Compound & Symmetry & Functional & Result \\
\hline
tetragonal IrO2 (iridium(IV) oxide) & P4_2/mnm & r²SCAN & mean Bader charge of Ir 1.86 e; mean Bader charge of O -0.93 e \\
orthorhombic IrSi (iridium monosilicide) & Pnma & r²SCAN & mean Bader charge of Ir -1.24 e; mean Bader charge of Si 1.24 e \\